1. diamond cubic Si, Bi_{Si}-Cᵢ associate, charge +1, atom: Bi with 4 Si at 2.64 to 2.76 Å, part of the defect: HSE06 ΔSCF on r2SCAN geometries (remark: such values missed their lab check, which had only other elements; one k-point can split like atoms by about 0.3 eV; the frozen core may make Bi's shifts too large) Bi 4f binding energy minus that of bismuth substituting for silicon in charge state +1 -0.06 eV
2. B4 ZnO, Li_{Zn}, ground-state configuration in each charge state: DFT-HSE06 (remark: unreliable, as a carrier is only weakly bound; not checked against measurements) lowest eigenvalue of the elastic dipole tensor in charge state 0 (positive for lattice expansion) -4.9 eV, intermediate principal elastic dipole component, charge 0 (sign convention: positive = expansive) -2.9 eV, largest eigenvalue of the defect force-dipole tensor at charge 0 (positive when the defect expands the lattice) -2.5 eV
3. gaseous PtF5⁺, triplet, cation of: platinum pentafluoride: ωB97X-D3(BJ) net Hirshfeld charge on the Pt atom 1.24 e, lowest Hirshfeld partial charge on any F atom -0.10 e, maximum F partial atomic charge (Hirshfeld) 0.02 e, net Hirshfeld spin population at the Pt site 0.92, minimum stockholder (Hirshfeld) spin population at an individual F atom 0.07, highest Hirshfeld atomic spin density on any F atom 0.30
4. gas-phase reaction Al(CH3CH(CH3)O)I2 → AlHI2 + CH3C(CH3)O: transition-state theory on ωB97M(2)//PBE0-D3(BJ) with Lindemann falloff (remark: the same calculation in ωB97M-V missed its lab check on main-group rates; the saddle lies below the separated products) log10 k(T, p) in s⁻¹ for T = 300 °C, p = 100 Pa, bath gas N₂ 1.4
5. bare amorphous InGaZnO₄ substrate, surface O atom (bonded to Ga, and to W of the adsorbate; 0.2 Å below the adsorbate-free surface's top heavy atom) beside intact adsorbed WF6, θ = 0.86 nm⁻²: HSE06 ΔSCF on r2SCAN+rVV10 geometries (remark: its lab check passed, but had no case like this; one small patch, and a learned potential made the glass; partly dissociated, with a bond stretched by over 18%; a bond of the surface opens) O 1s XPS binding energy referred to the vacuum level of the surface before adsorption and calibrated to a single measured peak 538.08 eV, O 1s core-level shift with respect to the substrate line 2.04 eV
6. acid hydrolysis of the Si–N bond in the silicon nitride cluster model Si(NH₂)₂F-NH₂ by H₃O⁺ in aqueous solution, 3 additional explicit waters, etchant concentration 1 mol/L, associative mechanism, alternative to the lowest-energy path located: LC-ωPBE-D3(BJ)/SMD//B3LYP-D4 (remark: this method missed its lab check; ωB97M-V's Si-N barriers are far below those from measured etch rates) overall free-energy barrier ΔG‡ (25 °C, largest climb from the reactants or any earlier minimum) 57.5 kJ/mol
7. second intermediate in the aqueous cleavage of the Ge-O bond of Ge(OH)3-OSiH3 (a cluster model of SiGe's oxide) by HF, 3 further explicit waters, etchant at 1 mol/L, associative path; at this point: adduct: B3LYP-D4/C-PCM Ge–O distance to the leaving group 2.016 Å, Ge–F distance to the incoming group 1.840 Å, angle subtended at the central atom by the added group and the leaving group 176 deg
8. 5-layer stack of WS2 in AbA CaC BcB CaC AbA stacking, site order: bottom to top, uppercase = anion: HSE06 on r2SCAN+rVV10 geometries (remark: not checked against measurements) E_C(K) − E_vac,top -3.901 eV, layer 1 character of the conduction-band minimum (bottom layer = 1) 0.00 %, layer 2 character of the conduction-band minimum (bottom layer = 1) 0.00 %, layer 3 character of the conduction-band minimum (bottom layer = 1) 100 %, layer 4 character of the conduction-band minimum (bottom layer = 1) 0.00 %, layer 5 character of the conduction-band minimum (bottom layer = 1) 0.00 %
9. gas-phase reaction MoEt4 → MoHEt3 + C2H4: transition-state theory on CCSD(T)//PBE0-D3(BJ) (remark: not checked against measurements) log10 of the high-pressure-limit rate constant in s⁻¹ at 200 °C -2.8, log10 of the high-pressure-limit rate constant in s⁻¹ at 300 °C -0.2, log10 of the high-pressure-limit rate constant in s⁻¹ at 400 °C 1.7
10. TiN (space group Fm-3m), (110)[1-10] shear superimposed on a constant hydrostatic tensile stress of 2 GPa, other stress components relaxed, stress and strain relative to the hydrostatic state: DFT-r2SCAN shear stress (true) at 1.4% applied shear strain 3.36 GPa, shear stress (true) at 3.5% applied shear strain 8.15 GPa, shear stress (true) at 7% applied shear strain 15.5 GPa, shear stress (true) at 10.5% applied shear strain 22.1 GPa
11. ordered GeSe₀.₇₅S₀.₂₅ (space group P-1), La_{Ge}, ordered alloy, 2i site coordinated by 1 S and 2 Se, average bond length 2.53 Å, elemental reservoirs: DFT-HSE06 (remark: a hybrid suits this metal reservoir poorly; not checked against measurements) ΔH_f (E_F = E_VBM + E_g/2) -4.25 eV, most stable charge state with the Fermi level at midgap 1 e, defect formation energy at the valence band maximum (q = +1) -4.98 eV
12. the gas-phase dissociation RuCp(CO)2⁺ → Ru(CO)2 + Cp⁺: ωB97M-V//ωB97X-D3(BJ) (remark: not checked against measurements) energy change on dissociation at 0 K 5.70 eV
13. 3-layer stack of H-MoTe2 in AbA BcB AbA stacking, site order bottom to top, uppercase = anion, symmetric double-gate doping, T_el = 300 K, fixed ions: r2SCAN+rVV10 (remark: not checked against measurements) fractional carrier population of layer 1 from the bottom at a p-type doping of 3×10¹³ cm⁻² 0.30, fractional carrier population of layer 2 from the bottom at a p-type doping of 3×10¹³ cm⁻² 0.40, fractional carrier population of layer 3 from the bottom at a p-type doping of 3×10¹³ cm⁻² 0.30, fractional carrier population of layer 1 from the bottom at a p-type doping of 1×10¹³ cm⁻² 0.22, fractional carrier population of layer 2 from the bottom at a p-type doping of 1×10¹³ cm⁻² 0.56, fractional carrier population of layer 3 from the bottom at a p-type doping of 1×10¹³ cm⁻² 0.22
14. AlSb (space group F-43m), C on Al's site, with the pure elements as reservoirs: r2SCAN+rVV10 with HSE06 band edges (remark: not checked against measurements) ΔH_f (E_F = E_VBM + E_g/2) 4.80 eV, most stable charge state with the Fermi level at midgap 0.00 e
15. surface reaction Ta(NH₂)Br₂(ads) → Ta(HBr)(NH)Br(ads) on N-terminated ε-TaN(10-11): optB88-vdW//rev-vdW-DF2 (remark: the same calculation in rev-vdW-DF2 missed its lab check; only an estimate, as no saddle converged; the top lies below the separated reactants or products) E_TS − E_IS, with the adsorbed reactant as initial state 1.54 eV
16. non-crystalline TiO₂ with 4.1 surface OH groups per square nanometer, reaction Ru(tmm)(CO)3 → Ru(tmm)(CO)2* + CO (Ru(tmm)(CO)3 = tricarbonyl(trimethylenemethane)ruthenium) at a full inhibitor layer of butylphosphonic acid (bound by BuPO3H2 + OH* → PC4H10O3* + H2O; 3.4 per nm²), lateral cell area: 1.46 nm²: r2SCAN+rVV10 (remark: one patch of a glass that a learned potential made) transition-state Bader charge of the reacting O atom -1.02 e, transition-state Bader charge of the reacting Ru atom 0.87 e, transition-state Bader charge of the reacting C atom 1.13 e
17. wurtzite-structure ZnO with 41.7% of its cation sites occupied by Mg, zero stress, single Zn₂₈Mg₂₀O₄₈ SQS, homogeneous polarization switching via the nonpolar h-BN-like phase: DFT-r2SCAN (remark: not checked against measurements) energy barrier for polarization reversal 47.7 meV per formula unit, ΔE between final and initial polarization states, E_final − E_initial, with dopants kept on their original sites 0.1 meV per formula unit
18. Cu single atom + 2 V_S2 (adjacent columns) in free-standing 1H-MoS₂ monolayer, as adsorbed, periodic sheet model with 77 atoms: r2SCAN+rVV10 highest occupied molecular orbital (HOMO) energy with respect to the vacuum on the atom's side of the sheet -5.54 eV, energy of the lowest unoccupied state referenced to the atom-side vacuum level -5.05 eV
19. reaction Ir(CH2CHCH2)3(g) + 3/2 Al(CH3)2Cl(g) → IrAl(s) + 1/2 AlCl3(g) + 3 CH3CHCH2(g) + 3/2 C2H2(g) + 3/2 H2(g): ωB97M-V with measured sublimation enthalpies and rev-vdW-DF2's formation energy of the solid (remark: this method missed its lab check) reaction enthalpy ΔH at T = 298 K 0.86 eV
20. aqueous conversion of [YCl(H2O)7]²⁺ (dodecahedral, singlet) to [YCl(H2O)6]²⁺ (capped octahedral, singlet), H₂O(l) used to balance the equation: PBE0-D3(BJ)/SMD//B3LYP-D4 with no outer waters (remark: not checked against measurements) ΔG° at 25 °C 4.8 kJ/mol
21. C₂H₅* → CH₃* + CH₂* on Co/Si-terminated CoSi(100): harmonic transition-state theory on rev-vdW-DF2 (remark: this method missed its lab check on barriers) log10(k_1/s⁻¹), forward step, T = 200 °C -0.9, log10(k_1/s⁻¹), forward step, T = 300 °C 1.5, log10(k_1/s⁻¹), forward step, T = 400 °C 3.2, log10(k_rev/s⁻¹) at 300 °C, per site at unit coverages 3.3
22. isolated neutral Cr–Lu atom pair, collision: head-on, energy: CM frame, electronic state: lowest found: scalar-relativistic ωB97M-V (remark: not checked against measurements) r_min(E = 1 eV) 2.039 Å, r_min(E = 3 eV) 1.768 Å, r_min(E = 10 eV) 1.518 Å, r_min(E = 30 eV) 1.288 Å, r_min(E = 100 eV) 1.040 Å, r_min(E = 300 eV) 0.831 Å
23. aqueous cleavage of the Si-O bond of SiH2(SiH3)-OH (a cluster model of silicon) by HF2⁻, associative pathway, 3 additional explicit waters, etchant concentration 1 mol/L: ωB97M-V/SMD//B3LYP-D4 (remark: this method missed its lab check) contribution of the gas-phase electronic energy to Δ‡G at T = 25 °C -53.1 kJ/mol, solvation part of ΔG_act (continuum model, T = 25 °C) 44.1 kJ/mol, ZPE contribution to ΔG‡ at 25 °C 11.8 kJ/mol, ΔH‡_thermal (25 °C, excl. ZPE) -2.0 kJ/mol, ΔG‡ − ΔH‡ at 25 °C (entropic term, −TΔS‡) 53.9 kJ/mol
24. amorphous ZrO2, one N2 molecule, at one cell's bottleneck, in a ring of 5 Zr and 5 O atoms, centred 1.2 Å from the nearest atom of the undisturbed glass, closest contact N to O 2.25 Å: rev-vdW-DF2 on r2SCAN+rVV10 geometries (remark: not checked against measurements; a learned potential made the glass; bonds of the glass change; for the intact gas, which may also react with the glass; a lower path may be missing) overall permeation barrier along the optimal minimum-energy path (MEP) through the glass, referenced to the isolated gas species 4.71 eV, bottleneck energy of the easiest diffusion path through the glass, relative to the most stable site 3.54 eV